Calculated properties

crystal	space group	functional	remark	formation energy per atom [eV atom⁻¹]
Fe1 Hf2 Mn3	R3̄m	BEEF-vdW	doubtful: it includes the strain energy of another functional's geometry	-0.26
Mg6 Se8 Ti1	Fm3̄m	SevenNet-l3i5 (machine-learned potential)	-	-1.18
Cr2 N4 Ti1 V1	Pm	MACE-MPA-0 (machine-learned potential)	-	-0.92
Al1 Au1 Hf2	I4/mmm	r2SCAN	-	-0.43
W3VSi8	Cmmm	PBEsol	-	-0.47
Cd5SeTe4	I-4	r2SCAN	-	-0.60
Ca1 Ga1 Sn1	P6₃/mmc	optB88-vdW	doubtful: it includes the strain energy of another functional's geometry	-0.57
Mo1 Pt3 Se5 Te3	P3m1	PET-OMAD-S (machine-learned potential)	doubtful: it includes the strain energy of another functional's geometry	-0.29
Hf1 O6 Sn1 Zr1	I4mm	r2SCAN+rVV10	doubtful: it includes the strain energy of another functional's geometry	-3.13
As3 Sr2 Zn2	C2/m	SevenNet-l3i5 (machine-learned potential)	-	-0.81
ZrTe3	P4/nmm	MACE-MPA-0 (machine-learned potential)	-	-0.43
ikunolite (Bi₄S₃)	R3̄m	rev-vdW-DF2	-	-0.32